Computed values

Formula	Symmetry	Functional	ωp [eV]	vF,rms [×10⁵ m/s]	ρ0λ product [×10⁻¹⁶ Ω m²]
Y12Cu6Ga	Im-3	r²SCAN	1.59	2.40	50.0